InZnAg2La in Cmcm, #63; DFT-HSE06 (remark: doubtful: the cell and its end members may not have kept one structure); ΔH_mix relative to LaAg2Zn2 (I4/mmm) and LaAg2In2 (I4/mmm) -5.764 meV atom⁻¹